| compound | case | functional | remark | solution energy (taking up rock-salt BaO and giving off monoclinic HfO2) [eV per Ba] | Δ(E_vac,near − E_vac,far) on doping (faces near to and far from the dopants) [eV] |
|---|---|---|---|---|---|
| freestanding HfO2 membrane with (-111) faces and 6 cation layers, derived from the monoclinic P21/c polymorph | clean surfaces, 1 Ba substituting for Hf and 1 O vacancy per 44 Å² cell, dopants in the subsurface (second) cation layer | LDA on r2SCAN+rVV10 geometries | not checked against measurements | 1.431 | -0.55 |